Computed values

Crystal	Symmetry	Theory	Remark	Formation energy [eV per atom]
HfS2Cl2	P-1	PET-MAD-S 1.6+D3(BJ) (machine-learned potential)	-	-1.68
PdAg	P-6m2	RPA@r²SCAN	-	-0.07
Ti2HfZn	I4/mmm	r²SCAN+SOC	-	-0.07
ScRuNiAl	F-43m	DFT-LDA	-	-0.66
Sr3Sc4O9	R-3m	HSE06 hybrid DFT	-	-3.35
Ti3TaN	Pm-3m	N12	-	-0.68
Ag2HgGeS4	I-42m	DFT-LDA	-	-0.32
SrLi2O2	I41/amd	HSE06 hybrid DFT	-	-2.06
Hf5S3Se5Te2	P3m1	SOGGA	doubtful: it includes the strain energy of another functional's geometry	-1.26
KAgSe	Cmcm	HSE06 hybrid DFT	-	-0.78
Sm3YO4Br4	I4mm	DFT (PBEsol)	-	-2.81
V2Ru3In	P4/mmm	HSE06 hybrid DFT	-	-0.42
Y2HfN3	I4/mmm	rev-vdW-DF2	-	-1.95
Ca2PdAl3	R-3m	MACE-MPA-0 (machine-learned potential)	-	-0.53
YWN3	P21/m	r2SCAN meta-GGA	-	-1.22
CrFeCoSi	F-43m	RPA@PBEsol	doubtful: it includes the strain energy of another functional's geometry	-0.17
Zn5NiV4O16	C2/m	DFT (PBEsol)	-	-1.91
Zn2GeSiAs4	I-4	r2SCAN meta-GGA	-	-0.26
Ti2TaSb	P4/mmm	r2SCAN meta-GGA	-	-0.36
TiRe3S6Te2	P3m1	DFT-LDA	doubtful: it includes the strain energy of another functional's geometry	-0.52
ZrTiPd	P4/nmm	HSE06 hybrid DFT	-	-0.51
Ti8Si5C	I-4	MS-PBEl	doubtful: it includes the strain energy of another functional's geometry	-0.56
Zr3SSeTe4	P3m1	r²SCAN+rVV10	-	-1.27
WNi2	P6/mmm	r²SCAN+rVV10	-	0.01